MgCd7O8 in P3m1 was studied in derived from AMSET without the carriers' screening of phonons (r2SCAN's bands fitted to HSE06's, with spin-orbit coupling), and from the phonons' Boltzmann equation (r2SCAN), where its figure of merit zT at 600 K and optimal hole doping, with κ_l scaled from its 300 K value equals 0.123.
HfSnO4 in P2/c was studied in HSE06 hybrid DFT, where its calculated minimum direct band gap equals 5.26 eV and its calculated band gap including spin-orbit coupling equals 5.21 eV.
mu-Nb7Fe6 was studied in r2SCAN, with independent particles, where its film extinction coefficient at 193 nm equals 2.55 and its index of refraction of the film at 193 nm equals 1.10.
Ca2Nb2O7 in No. 227 was studied in HSE06 hybrid DFT, where its total magnetic moment per atom equals 0.00 μB per atom.